Computed values

Q: What does DFT-r2SCAN give for nickel dissolved at low concentration in delta-WC (remark: it replaces W)?
A: The E<sub>sol</sub> at the solubility limit is 3.17 eV and the ΔV on adding the solute is -2.3 Å³ per solute atom.

Q: What does DFT-r2SCAN give for a dilute Cu solute in Ti3AlN (space group Pm-3m) (remark: it replaces Al)?
A: The E<sub>sol</sub> at the solubility limit is 0.04 eV and the ΔV on adding the solute is -2.8 Å³ per solute atom.

Task: estimate the DFT-r2SCAN result for a dilute boron atom occupying a germanium lattice site in MnCoGe (space group #156).
Answer: E<sub>sol</sub> at the solubility limit 0.31 eV and ΔV on adding the solute -7.2 Å³ per solute atom

Task: estimate the DFT-r2SCAN result for a dilute oxygen atom occupying a nitrogen lattice site in AlTiN<sub>2</sub> (space group #123).
Answer: E<sub>sol</sub> at the solubility limit 1.02 eV and ΔV on adding the solute 0.8 Å³ per solute atom

Task: estimate the DFT-r2SCAN result for a dilute O solute on N's site in Ti7VN8 (space group Fm-3m).
Answer: E<sub>sol</sub> at the solubility limit 0.33 eV and ΔV on adding the solute 1.0 Å³ per solute atom

Q: What does DFT-r2SCAN give for a dilute Ta solute in RuIr3O8 (space group Immm) (remark: it replaces Ir)?
A: The E<sub>sol</sub> at the solubility limit is 0.77 eV and the ΔV on adding the solute is 3.9 Å³ per solute atom.

Task: estimate the DFT-r2SCAN result for a dilute Fe solute in B2 NiAl (space group Pm-3m) (remark: it replaces Ni).
Answer: E<sub>sol</sub> at the solubility limit 0.20 eV, ΔV on adding the solute 0.7 Å³ per solute atom and impurity magnetic moment 1.5 μB

Task: estimate the DFT-r2SCAN result for selenium dissolved at low concentration in Cr3Si-type Mo<sub>3</sub>Al (remark: it replaces Al).
Answer: E<sub>sol</sub> at the solubility limit 1.93 eV and ΔV on adding the solute 0.3 Å³ per solute atom

Task: estimate the DFT-r2SCAN result for iridium dissolved at low concentration in L12 ScAl<sub>3</sub> (remark: it replaces Al).
Answer: E<sub>sol</sub> at the solubility limit 0.85 eV and ΔV on adding the solute -3.7 Å³ per solute atom

Q: What does r2SCAN+rVV10 give for lanthanum dissolved at low concentration in antiperovskite Ba<sub>3</sub>SnO (space group #221) (remark: it replaces Ba)?
A: The E<sub>sol</sub> at the solubility limit is 0.39 eV and the ΔV on adding the solute is -12.7 Å³ per solute atom.

Q: What does DFT-r2SCAN give for a dilute boron atom occupying a silicon lattice site in Ti<sub>4</sub>GeSi<sub>7</sub> (space group #24)?
A: The E<sub>sol</sub> at the solubility limit is 2.56 eV and the ΔV on adding the solute is -5.9 Å³ per solute atom.

Q: What does DFT-r2SCAN give for palladium dissolved at low concentration in C40 TaSi<sub>2</sub> (space group #180) (remark: it replaces Si)?
A: The E<sub>sol</sub> at the solubility limit is 1.48 eV and the ΔV on adding the solute is 5.3 Å³ per solute atom.

Task: estimate the DFT-r2SCAN result for silicon dissolved at low concentration in Hf<sub>3</sub>Al<sub>3</sub>C<sub>5</sub> (space group #194) (remark: it replaces Al).
Answer: E<sub>sol</sub> at the solubility limit 0.63 eV and ΔV on adding the solute -2.2 Å³ per solute atom

Q: What does DFT-r2SCAN give for tantalum dissolved at low concentration in SrRuO<sub>3</sub> (space group #167) (remark: it replaces Ru)?
A: The E<sub>sol</sub> at the solubility limit is -0.02 eV and the ΔV on adding the solute is 4.2 Å³ per solute atom.

Task: estimate the DFT-r2SCAN result for manganese dissolved at low concentration in Sc<sub>4</sub>GeS<sub>2</sub> (space group #63) (remark: it replaces Ge).
Answer: E<sub>sol</sub> at the solubility limit 0.48 eV, ΔV on adding the solute 3.0 Å³ per solute atom and impurity magnetic moment 3.9 μB

Task: estimate the DFT-r2SCAN result for cobalt dissolved at low concentration in Ca<sub>2</sub>RhCu<sub>3</sub> (space group #166) (remark: it replaces Cu).
Answer: E<sub>sol</sub> at the solubility limit 0.44 eV, ΔV on adding the solute 0.3 Å³ per solute atom and impurity magnetic moment 1.8 μB